{"compound": "2H-WS2", "space_group": "P63/mmc", "system": "Ca on W's site", "method": "HSE06", "shortest Ca–S bond length, q = 0 [Å]": 2.57, "calcium displacement from the lattice site in the 0 charge state [Å]": 0.00, "shortest Ca–S bond length, q = -1 [Å]": 2.56, "calcium displacement from the lattice site in the -1 charge state [Å]": 0.02}
{"compound": "gas-phase dissociation Ge(tBu)Cl3⁻ → GeCl3 + tBu⁻", "method": "ωB97M-V//ωB97X-D3(BJ)", "remark": "not checked against measurements", "dissociation energy (T = 0 K) [eV]": 4.48}
{"compound": "the (21-32) twin boundary in hcp Re", "method": "PBEsol", "remark": "the same calculation in r2SCAN missed its lab check", "grain boundary formation energy [J/m^2]": 1.691}
{"compound": "third intermediate in the aqueous cleavage of the B-N bond of B(OH)2-NHBH2 (a cluster model of boron nitride) by HF with H3O⁺", "system": "3 further explicit waters, etchant at 1 mol/L, its parts already together, associative path; at this point: adduct", "method": "B3LYP-D4/C-PCM", "B-N bond distance (bond to the leaving group) [Å]": 1.684, "B–F bond distance (new bond) [Å]": 1.398, "angle between the newly bound group and the leaving group at the reaction center [deg]": 104}